Crystal, Space group, Functional, Remark, Heat of formation [eV per atom]
Ge2Sn4Se5Te, P3m1, SCAN, doubtful: it includes the strain energy of another functional's geometry, -0.28